Calculated properties

MgCu3Zn2, (10-10) film, about 11 Å thick, with Ni for the outermost Cu by SG4 -> vacuum work function 4.2 eV
Cu<sub>2</sub>ZnSiSe<sub>3</sub>Te in Cm, monoclinic, Mg on the Cu site (Mg<sub>Cu</sub>), 1-in-8 replacement by r2SCAN -> cell length a 8.053 angstrom, lattice parameter b 8.083 angstrom, unit-cell parameter c 6.916 angstrom, mean distance between the dopant and its 4 nearest neighbours 2.603 angstrom, ΔV<sub>atom</sub>/V<sub>atom</sub> 2.567 %